Computed values

PbPt6Cr (P4/mmm, No. 123) by OFR2 → formation energy -0.16 eV/atom
Hg3Zn3S4Te2 (P3m1, No. 156) by DFT (r2SCAN) → formation energy -0.41 eV/atom
MgHgSi2As4 (Aem2) by DFT-LDA (remark: doubtful: it includes the strain energy of another functional's geometry) → formation energy -0.12 eV/atom
Bi2S3O10 (C2/c, No. 15) by MACE-MPA-0 (machine-learned potential) → formation energy -1.47 eV/atom